Calculations on the model's 4 Mo atoms bonded to seven Mo and two O in the electrode in a stack of amorphous SiO2 between Mo(110) electrodes with 1.8 more O per nm² with PBEsol on r2SCAN geometries (remark: atoms' shifts narrowly missed their lab check; one small model of the interface; the stack has a lower, rebuilt form) yield a mean Mo 3d binding energy minus its electrode-interior mean in the initial-state picture of 0.27 eV, a minimum initial-state Mo 3d binding energy minus the mean value inside the electrode of 0.16 eV and a maximum initial-state Mo 3d core-level shift relative to the mean line inside the electrode of 0.41 eV. With PBEsol on r2SCAN geometries, we obtain for the model's 2 Mo atoms bonded to nine Mo and one O in the electrode in a stack of amorphous Al2O3 between Mo(110) electrodes with 6.2 more O per nm² (remark: atoms' shifts narrowly missed their lab check; one small model of the interface; the stack has a lower, rebuilt form) a mean Mo 3d binding energy minus its electrode-interior mean in the initial-state picture of -0.01 eV, a minimum initial-state Mo 3d binding energy minus the mean value inside the electrode of -0.07 eV and a maximum initial-state Mo 3d core-level shift relative to the mean line inside the electrode of 0.06 eV.